Computed values

r²SCAN predicts that trigonal SrSiVBiO8 (space group P3, No. 143) (remark: doubtful: the cell and its end members may not have kept one structure) has a mixing enthalpy with respect to P-3 SrSiV2O8 and P-3 SrSiBi2O8 of 33.79 meV/atom.